Simulation summary

Cs2RbMnO4 (Imm2), (100) surface, 9.4 Å film by r2SCAN → surface energy 0.37 J/m²
ScLaO₃ (P-6m2), (11-20) surface plane, film thickness 8.9 Å by LDA → electron affinity 4.38 eV
Nb₂HfN (P4/nmm), (100) surface plane, film thickness 9.7 Å by optB88-vdW → density of states within about 0.2 eV of the Fermi level 0.885 states/eV per atom
Ni₄La₂MgSb₃ (P-4m2), neutral Sb vacancy (VSb) (4-fold site), supercell of 30 atoms by TM → density of states within about 0.4 eV of the Fermi level 0.733 states/eV per atom
Sn₂HgCdNa₄Se₈ (P-42m) by r2SCAN → electron effective mass 0.23 electron masses
La₃Si₂CO₉F₃ (Amm2) by r2SCAN (remark: doubtful: the cell and its end members may not have kept one structure) → energy of mixing from LaCO3F and LaSiO3F in the P-62m structure 10.32 meV/atom
Heusler ScPd2Sn (Fm-3m), (110) surface, 11.5 Å film by PET-OMat-S (machine-learned potential) → surface energy 1.04 J/m²
TiBaO₃ (C222₁), Na dopant on a Ba site (NaBa) (site 2 of 2), 1 out of 6 by GW (G₀W₀@r2SCAN) → calculated gap between filled and empty levels 1.757 eV